Calculations on the reaction MeOH → OMe* + H* (dissociative adsorption) on Mo(110), with half a layer of O in threefold hollows (2×1) (1.12 nm² cell) with r2SCAN+rVV10 (remark: this method missed its lab check on barriers) yield an E$_{a}$ from the adsorbed state of 0.32 eV, a transition state energy with respect to the isolated reactants of -0.69 eV and a reverse activation energy of 0.24 eV.